Simulation summary

When a C atom (in C6H17HfN2O2; bonded to 3 H and C; one of 2 alike) of the adsorbed product of the step O-Hf(NEtMe)3* + H2O2 → O-Hf(NEtMe)2(OOH)* + HNEtMe (earlier: Hf(NEtMe)4 binds at O-H and loses NEtMe as HNEtMe) on SiO2(101) (α-cristobalite, single SiOH: 4.9 nm⁻²) (at a coverage of 0.61/nm²) is calculated with PBEsol ΔSCF on r²SCAN+rVV10 geometries (remark: not checked against measurements; the product may have lower forms), the ΔBE(C 1s) vs. C bonded to 3 H and 1 C in Hf(NEtMe)4(g) is -0.38 eV.